Computed values

ZnGeP2 (P-4m2), at 300 K | r2SCAN meta-GGA | ω at 50% κph accumulation 65 cm^-1 | ω at 90% κph accumulation 113 cm^-1
PrNaTe2 (Fd-3m, #227) | r2SCAN+rVV10 (remark: without LO-TO splitting) | highest optical phonon frequency at Γ 165 cm^-1
Nb3In (Pm-3n) | r2SCAN meta-GGA | pressure coefficient of the highest-frequency mode 1.0 cm-1/GPa | Grueneisen coefficient of the highest-lying vibrational mode 0.83 | minimum mode Grüneisen parameter γ_min (ω ≥ 50 cm-1) 0.83 | elastic bulk modulus 161 GPa
MgCaBaAs2 (Cmc21, #36), at 600 kelvin | r2SCAN+rVV10 | frequency at which the normalised accumulated lattice thermal conductivity for 100 nm crystallites reaches 50% 51 cm^-1 | frequency at which the normalised accumulated lattice thermal conductivity for 100 nm crystallites reaches 90% 135 cm^-1
LaAu2S4O16 (C2/m, #12), at 300 kelvin | r2SCAN meta-GGA | ω at 50% κph accumulation 42 cm^-1 | ω at 90% κph accumulation 173 cm^-1
CsCl-type PdMg | r2SCAN meta-GGA | rms atomic displacement of magnesium per Cartesian direction at 298 K 0.091 angstrom | rms atomic displacement of palladium per Cartesian direction at 298 K 0.091 angstrom
Fe2CsF6 (Pnma, #62) | r2SCAN+U | rms atomic displacement of cesium per Cartesian direction at 0 K 0.052 angstrom | rms atomic displacement of iron per Cartesian direction at 0 K 0.043 angstrom | rms atomic displacement of fluorine per Cartesian direction at 0 K 0.069 angstrom
Ag2CdO4 (I41/a) | r2SCAN with spin–orbit coupling (remark: The undoped crystal's own electrons and holes change the coefficient by 10 μV/K or more up to 10¹⁹ per cm³ at 900 K, and the second set's often at heavier doping and lower temperature too. Those values, of which some even have their sign reversed, hang on the gap, and on giving electrons and holes the same relaxation time. r2SCAN usually makes a gap too narrow. HSE06 gives these bands a gap of 2.15 eV; The holes are so heavy that they may hop rather than move in bands, which the calculation assumes) | σ/τ (undoped, 600 K) 0.00041 ×10¹⁸ per Ω m s | σ/τ (undoped, 900 K) 0.022 ×10¹⁸ per Ω m s
AsO2 (arsenic dioxide) (P-1, #2), at 300 kelvin | r2SCAN+rVV10 | median mean free path of heat-carrying phonons 41 nm | median phonon group velocity (heat-carrying modes) 2.4 km s⁻¹ | median phonon scattering time for heat-carrying modes 15 ps
SnMgCu2Te4 (I-4, #82), at 300 kelvin | r2SCAN+rVV10 | lattice thermal conductivity along the a axis 6.4 W/mK | lattice thermal conductivity κl in the b direction 6.4 W/mK | phonon thermal conductivity parallel to c 6.4 W/mK
δ-uranium trioxide, free carriers (electrons) | HSE06 with spin–orbit coupling | S at carrier concentration 1e+18 cm⁻³ and T = 600 K -811 uV/K | S at carrier concentration 1e+19 cm⁻³ and T = 600 K -613 uV/K | S at carrier concentration 1e+20 cm⁻³ and T = 600 K -414 uV/K | S at carrier concentration 1e+21 cm⁻³ and T = 600 K -218 uV/K
Ba2TeSe2 (I4/mmm), holes | r2SCAN with spin–orbit coupling | max. power factor/τ (T = 300 K) 23 ×10¹⁰ W/(m K² s) | max. power factor/τ (T = 600 K) 44 ×10¹⁰ W/(m K² s) | max. power factor/τ (T = 900 K) 55 ×10¹⁰ W/(m K² s)
CsN2H5 (Pnma, #62) | r2SCAN meta-GGA | Cs-projected mean phonon frequency 53 cm^-1 | N-projected mean phonon frequency 395 cm^-1 | H-projected mean phonon frequency 1618 cm^-1
rock salt holmium arsenide | HSE06 hybrid DFT | σ/τ (undoped, 300 K) 79 ×10¹⁸ per Ω m s | σ/τ (undoped, 600 K) 80 ×10¹⁸ per Ω m s | σ/τ (undoped, 900 K) 82 ×10¹⁸ per Ω m s
Tl2BeF4 (thallium fluoroberyllate) (Pnma, #62) | r2SCAN meta-GGA | constant-volume specific heat capacity at 298 K 0.296 J/g·K
cubic Laves phase YCo2 (Fd-3m) | r2SCAN meta-GGA | pressure coefficient of the highest-frequency mode 5.6 cm-1/GPa | Grueneisen coefficient of the highest-lying vibrational mode 2.66 | minimum mode Grüneisen parameter γ_min (ω ≥ 50 cm-1) 0.57 | elastic bulk modulus 117 GPa